First-principles data

crystal  symmetry  theory  blueshift of the highest-frequency Raman-active mode under 1% linear compression [cm^-1]
La3Rh4Ge4  Immm  DFT (PBEsol)  15.3
IrErGe  Pnma  DFT (r2SCAN)  11.5
IrAl2Si2  C2/m  DFT (PBEsol)  22.9
defect chalcopyrite Al2HgS4  -  DFT (r2SCAN)  13.7